First-principles data

vdW-DF predicts that a sheet of ZrSSe (space group P2/m) (3 layers) has a CBM depth below vacuum of 5.35 eV.
HISS gives a two-dimensional structure of ordered Zr0.25Ti0.75Te2 a CBM depth below vacuum of 4.82 eV.
mBEEF gives the (100) facet of YAlN2 (space group Pna21, No. 33) (d_slab = 11.9 Å) a CBM depth below vacuum of 1.75 eV.
WC gives the (100) surface of CsCuS (space group Cmcm) (10.5 Å film) a CBM depth below vacuum of 1.14 eV.
r2SCAN gives the (100) facet of NaAcPb2S4 (space group I4/mmm, No. 139) (d_slab = 5.9 Å) a CBM depth below vacuum of 2.16 eV.
PBEsol+D3 predicts that the (010) surface of MgHgZnTe3 (space group Cm) (6.7 Å film) has a CBM depth below vacuum of 3.69 eV.
LDA gives the (010) facet of BiGaSe3 (space group P21/m, No. 11) (d_slab = 3.9 Å) a CBM depth below vacuum of 3.88 eV.
HSE06 predicts that a (11-20) slab of LiSn3BiTe5 (film thickness ~9 Å, plane indexed on the ordered lattice, Pb replacing the outermost Sn atoms) has a CBM depth below vacuum of 3.68 eV.
PBEsol predicts that the (010) facet of Li5NBr2 (space group Immm, No. 71) (d_slab = 6.0 Å) has a CBM depth below vacuum of 2.17 eV.
r2SCAN gives the (010) surface of Ba3Mg2As4 (space group C2/m) (4.5 Å film) a CBM depth below vacuum of 1.89 eV.
r2SCAN+rVV10 gives a two-dimensional structure of TlAsS2 (space group P-1, No. 2) (2 monolayers) a CBM depth below vacuum of 3.59 eV.
vdW-DF3-opt1 gives the (100) facet of Mg2Sn2GeO8 (space group C2/m, No. 12) (d_slab = 15.0 Å) a CBM depth below vacuum of 3.86 eV.